r2SCAN+rVV10 run on bare Cu(110), reaction [C6H6N]* + MoCl5 → Cl* + [C6H6N]MoCl4* at a full inhibitor layer of aniline (bound by aniline → C6H6N* + ½ H2; 3.7 per nm²), 1.08 nm² cell (remark: an unconfirmed saddle) finished: q_Bader of the reacting Cu atom at the transition state = 0.33 e, q_Bader of the reacting N atom at the transition state = -1.23 e, q_Bader of the reacting Mo atom at the transition state = 1.75 e, q_Bader of the reacting Cl atom at the transition state = -0.62 e
r2SCAN+rVV10 run on OH-terminated amorphous HfO2 (6.7 OH nm⁻²), reaction InCp → In* + C5H5* (InCp = (cyclopentadienyl)indium), supercell area of 1.19 nm² (remark: one patch of a glass that a learned potential made) finished: q_Bader of the reacting Hf atom at the transition state = 2.67 e, q_Bader of the reacting O atom at the transition state = -1.31 e, q_Bader of the reacting In atom at the transition state = 0.73 e
transition-state theory on optB88-vdW//r2SCAN+rVV10 run on bare Ru(0001) surface, bis(cyclopentadienyl)cobalt adsorbed on a full inhibitor layer of butanethiol (bound by BuSH → C4H9S* + ½ H2; 5.7 per nm²), less one molecule per cell,, 1.57 nm² periodic slab, gas held at 10 Pa (remark: not checked against measurements; with estimated vibrations) finished: log₁₀ of the equilibrium fractional surface coverage of the undissociated molecule at 250 °C, reactions excluded = -6.9
transition-state theory on HSE06-D3(BJ)//r2SCAN+rVV10 run on OH-terminated amorphous Al2O3 (7.2 OH nm⁻²), reaction O-[C4H12NSi]* + WF6 → O-WF5* + [C4H12NSi]F at a full inhibitor layer of bis(dimethylamino)dimethylsilane (bound by SiMe2(NMe2)2 + H* → SiC4H12N* + C2H7N; 1.8 per nm²), 1.11 nm² periodic slab, gas held at 10 Pa (remark: not checked against measurements; an unconfirmed saddle; one patch of a glass that a learned potential made; the slab has a lower form; with estimated vibrations) finished: log10[k(400 °C)/s⁻¹] for the adsorbed precursor state reacting = 0.4
optB88-vdW//r2SCAN+rVV10 run on bare TiN(100), reaction [C8H17O3P]H* + MoCl5 → [C8H17O3P]MoCl4* + HCl at a full inhibitor layer of octylphosphonic acid (bound by OctPO3H2 → PC8H18O3* + ½ H2; 5.0 per nm²), 1.78 nm² cell (remark: not checked against measurements; a higher saddle may lie on the way; the adsorbed precursor is ionized, so this holds only at about one per cell) finished: activation barrier from the adsorbed state = 1.68 eV
rev-vdW-DF2//r2SCAN+rVV10 run on amorphous RuO2 film on Ru(0001) bearing 3.8 OH/nm² (model of the native oxide on Ru), reaction C3H9OSi* + H2O → C3H10OSi + OH* at a full inhibitor layer of (dimethylamino)trimethylsilane (bound by SiMe3(NMe2) + H* → SiC3H9* + C2H7N; 2.5 per nm²), supercell area of 1.57 nm² (remark: r2SCAN+rVV10 missed its lab check on layers' densities and losses; a structure isn't fully relaxed; its electronic state is in doubt; one patch of a glass that a learned potential made) finished: reaction energy with the products still adsorbed, referenced to the separated reactants = 0.30 eV, by-product desorption energy = 0.28 eV
rev-vdW-DF2//r2SCAN+rVV10 run on W(110) with a (2×1) overlayer of 0.5 ML O in threefold hollow sites, reaction RuO4 → RuO3* + O*, supercell area of 1.13 nm² (remark: r2SCAN+rVV10 missed its lab check on barriers; a bond of the adsorbed molecule is much longer than in the gas; a higher saddle may lie on the way; a lower path may exist; includes a rearrangement of the surface; other bonds change too) finished: activation barrier from the adsorbed state = 0.28 eV
HSE06-D3(BJ)//r2SCAN+rVV10 with a ωB97M-V cluster correction run on α-cristobalite SiO2(101) surface with 4.9 Cl atoms per nm², reaction MoCl5 → MoCl4(Cl)* + Cl* (in which the surface's Si-Cl bond parts, with what it took from the surface in brackets), supercell area of 1.63 nm² (remark: not checked against measurements) finished: reaction energy with the products still adsorbed, referenced to the separated reactants = -0.52 eV
transition-state theory on optB88-vdW//r2SCAN+rVV10 run on bare Mo(110) surface, reaction [C6H12BO2]* + MoCl5 → Cl* + [C6H12BO2]MoCl4* at a full inhibitor layer of pinacolborane (bound by HBpin → BC6H12O2* + ½ H2; 2.6 per nm²), 1.54 nm² periodic slab, gas held at 10 Pa (remark: not checked against measurements; each molecule is taken to wait as the bound ion; from a constrained structure, not a true saddle; the top is only an upper limit; the top may be a constrained point on the way into the layer; with estimated vibrations) finished: log k_b (base 10, backward reaction, s⁻¹) at 400 °C = -0.6, log10 of the reaction probability at 400 °C = -0.7
r2SCAN+rVV10 run on Si0.5Ge0.5(100) surface in which each Si–Ge dimer has OH on Si and H on Ge, with the OH alternating between the two sides of the row, reaction O-H* + Ru(tmm)(CO)3 → O-Ru(CO)3(tmm·H)* (Ru(tmm)(CO)3 = tricarbonyl(trimethylenemethane)ruthenium), supercell area of 1.22 nm² (remark: one random arrangement of the alloy; the saddle covers only part of the step; the saddle may be that of another motion) finished: H–C separation at the saddle point for the bond that forms = 1.86 angstrom, Ru–O separation at the saddle point for the bond that forms = 2.64 angstrom, O–H separation at the saddle point for the bond that breaks = 0.99 angstrom, lower bound for the imaginary normal-mode frequency of the first-order saddle point = 65 cm⁻¹, ΔZPE‡ relative to the separated reactants = -0.02 eV
HSE06-D3(BJ)//r2SCAN+rVV10 run on native cobalt oxide, modelled as wurtzite CoO(0001) with 5.7 bridging OH/nm², reaction HfCl4 → HfCl3* + Cl* at a full inhibitor layer of 3-hexyne (bound by hexyne + H* → C6H11*; 2.8 per nm²), less one molecule per cell,, supercell area of 1.40 nm² (remark: not checked against measurements) finished: E_TS − E(separated reactants) = -2.93 eV, activation barrier from the adsorbed state = 0.43 eV, ΔE‡ shift of the TS level by the inhibitor (inhibited − uninhibited, best site on each) = 0.03 eV, reaction energy with the products still adsorbed, referenced to the separated reactants = -3.17 eV